DFT (r2SCAN) gives TmNiGa (Pnma) a Tm 5d orbital occupancy per atom of 2.2, an E_F-referenced center of mass of the occupied Tm 5d partial DOS of -2.56 eV, a Ni 3d orbital occupancy per atom of 8.8, an E_F-referenced center of mass of the occupied Ni 3d partial DOS of -1.92 eV, a Ga 4s orbital occupancy per atom of 1.2 and an E_F-referenced center of mass of the occupied Ga 4s partial DOS of -6.79 eV.
DFT (r2SCAN) gives Er3Pd7P4 (C2/m) an Er 5d orbital occupancy per atom of 2.1, an E_F-referenced center of mass of the occupied Er 5d partial DOS of -3.23 eV, a Pd 4d orbital occupancy per atom of 9.2, an E_F-referenced center of mass of the occupied Pd 4d partial DOS of -3.56 eV, a P 3p orbital occupancy per atom of 3.8 and an E_F-referenced center of mass of the occupied P 3p partial DOS of -4.26 eV.
DFT (r2SCAN) gives La₈InGa₂ (Immm) a La 5d orbital occupancy per atom of 2.3, an E_F-referenced center of mass of the occupied La 5d partial DOS of -1.21 eV, a La 4f orbital occupancy per atom of 0.1, an E_F-referenced center of mass of the occupied La 4f partial DOS of -0.83 eV, an In 5s orbital occupancy per atom of 1.2 and an E_F-referenced center of mass of the occupied In 5s partial DOS of -5.37 eV.
r2SCAN+rVV10 predicts that Ba₂PmPaS₆ (P2₁/c) has a S 3p orbital occupancy per atom of 4.8 and a mean energy of the filled sulfur 3p states measured from the valence band edge of -1.31 eV.